DFT results

With DFT (PBE), we obtain for gadolinium nitride [Fm3̄m] (under biaxial strain of +1% in the (110) plane, other dimensions fixed) a softest optical mode frequency at q = 0 (negative if unstable) of 81.44 cm-1.

Calculations on zincite (zinc oxide) with Tersoff (force field) yield a softest optical mode frequency at q = 0 (negative if unstable) of 115.7 cm-1.

Calculations on 2H-tungsten diselenide (under 6 GPa) with PET-OMAD-S+D3(BJ) (machine-learned potential) yield a softest optical mode frequency at q = 0 (negative if unstable) of 40.13 cm-1.

Calculations on ordered Ge₁.₅Si₁.₅N₄ [R3] with PET-OMAD-S (machine-learned potential) yield a softest optical mode frequency at q = 0 (negative if unstable) of 166.5 cm-1.

Calculations on ordered BeZnS₁.₅Se₀.₅ [P3m1] with PET-OMat-S (machine-learned potential) yield a softest optical mode frequency at q = 0 (negative if unstable) of 50.43 cm-1.

With PET-OMat-S (machine-learned potential), we obtain for Co₂Ti [Fd3̄m] (lattice fixed to that of ZrCo₂) a softest optical mode frequency at q = 0 (negative if unstable) of 79.90 cm-1.

With DFT (PBE), we obtain for ordered Ca₀.₅Sr₀.₅HfO₃ [Amm2] a softest optical mode frequency at q = 0 (negative if unstable) of -79.85 cm-1.

Calculations on PbZnY [Imma] with PET-OMat-S (machine-learned potential) yield a softest optical mode frequency at q = 0 (negative if unstable) of -49.56 cm-1.

Calculations on PbSi₄CGe₄ [R3m] with MACE-MPA-0 (machine-learned potential) yield a softest optical mode frequency at q = 0 (negative if unstable) of 18.99 cm-1.

Calculations on ZrAl₂MgO₆ [P4/mmm] with DFT (PBEsol) yield a softest optical mode frequency at q = 0 (negative if unstable) of -235.5 cm-1.

With PET-OMat-S+D3(BJ) (machine-learned potential), we obtain for bromide of Millon's base [R3m] (under 4 GPa) a softest optical mode frequency at q = 0 (negative if unstable) of 21.31 cm-1.

With PET-OMat-S (machine-learned potential), we obtain for In₂Mn₆CN [P4/mmm] a softest optical mode frequency at q = 0 (negative if unstable) of 96.71 cm-1.

Calculations on lithium bismuthate [R3̄c] with SevenNet-0+D3(BJ) (machine-learned potential) yield a softest optical mode frequency at q = 0 (negative if unstable) of -182.4 cm-1.

With DFT (r2SCAN), we obtain for RuNi [P4/mmm] a softest optical mode frequency at q = 0 (negative if unstable) of 183.5 cm-1.

With MACE-MPA-0 (machine-learned potential), we obtain for Pb₃C₂Ge [Imm2] a softest optical mode frequency at q = 0 (negative if unstable) of 48.55 cm-1.

With r2SCAN+D3(BJ), we obtain for Sn₂BiKO₆ [C2/m] a softest optical mode frequency at q = 0 (negative if unstable) of -60.87 cm-1.

Calculations on a freestanding sheet of MoSSe (+0.5% in-plane biaxial strain) with GFN1-xTB (tight binding) yield a softest optical mode frequency at q = 0 (negative if unstable) of 173.7 cm-1.

Calculations on tetragonal rutile tin dioxide (under 4 GPa) with DFT (PBE) yield a softest optical mode frequency at q = 0 (negative if unstable) of 44.96 cm-1.

Calculations on PbGe₃Se₃Te [P4/mmm] with MACE-MPA-0 (machine-learned potential) yield a softest optical mode frequency at q = 0 (negative if unstable) of -120.1 cm-1.

Calculations on Rh₂ThSi₂ [I4/mmm] (biaxial ε∥ = +1.2%, (100) plane) with DFT (r2SCAN) yield a softest optical mode frequency at q = 0 (negative if unstable) of 109.8 cm-1.

Calculations on antifluorite potassium oxide (+0.8% strain applied along the [111] axis) with DFT (PBEsol) yield a softest optical mode frequency at q = 0 (negative if unstable) of 155.2 cm-1, an average electronic part of the relative permittivity of 3.205, a static refractive index n(0) averaged over directions of 1.790 and a signed birefringence (nε − nω) of -0.003.

With PET-OMat-S (machine-learned potential), we obtain for Sn₈PdPt [C222] a softest optical mode frequency at q = 0 (negative if unstable) of 45.66 cm-1.

Calculations on NaBrF₂ [R3̄m] with DFT (PBEsol) yield a softest optical mode frequency at q = 0 (negative if unstable) of -80.00 cm-1, an average electronic part of the relative permittivity of 2.489, a static refractive index n(0) averaged over directions of 1.578 and a signed birefringence (nε − nω) of 0.257.

With SevenNet-0 (machine-learned potential), we obtain for Cs3Rb5O4 [R3m] (remark: doubtful: it relaxed to a cell whose proportions differ from the given one's by over 8%) a softest optical mode frequency at q = 0 (negative if unstable) of 48.08 cm-1.

Calculations on alumina [R3̄] (biaxial ε∥ = -1.5%, (0001) plane) with DFT (PBE) yield a softest optical mode frequency at q = 0 (negative if unstable) of 272.4 cm-1, an average electronic part of the relative permittivity of 3.119, a static refractive index n(0) averaged over directions of 1.766 and a signed birefringence (nε − nω) of -0.031. When unstrained Al2O3 (phase not stated) is measured, the electronic permittivity is 3.05 and the size of the birefringence is 0.008. When unstrained Al2O3 (sapphire, R-3c) is measured, the refractive index is 1.762 (mean index).

Calculations on AlGa₆P₄As₃ [R3m] with GFN1-xTB (tight binding) yield a softest optical mode frequency at q = 0 (negative if unstable) of 33.46 cm-1.

Calculations on chalcopyrite zinc germanium arsenide [I4̄2d] (uniaxial strain ∥ [001]: +1.5%, transverse dimensions constant) with DFT (PBE) yield a softest optical mode frequency at q = 0 (negative if unstable) of 67.13 cm-1.

Calculations on ordered GaTe₀.₂₅Se₀.₂₅S₀.₅ [P3m1] (biaxial ε∥ = +1.6%, (0001) plane) with PBE+D3(BJ) yield a softest optical mode frequency at q = 0 (negative if unstable) of 21.64 cm-1.

With RPBE, we obtain for ordered Ga₀.₅Al₀.₅Sb [P4̄m2] (under biaxial strain of -3% in the (001) plane, other dimensions fixed) a softest optical mode frequency at q = 0 (negative if unstable) of 56.23 cm-1.

Calculations on Al₂InYN₄ [Pmm2] with PET-MAD-S 1.6+D3(BJ) (machine-learned potential) yield a softest optical mode frequency at q = 0 (negative if unstable) of -244.9 cm-1.

With vdW-DF2, we obtain for 1T-hafnium diselenide a softest optical mode frequency at q = 0 (negative if unstable) of 66.97 cm-1.

With PET-MAD-S 1.6 (machine-learned potential), we obtain for HfTeF₂ [P4/mmm] (under biaxial strain of +2% in the (001) plane, other dimensions fixed) a softest optical mode frequency at q = 0 (negative if unstable) of 38.78 cm-1.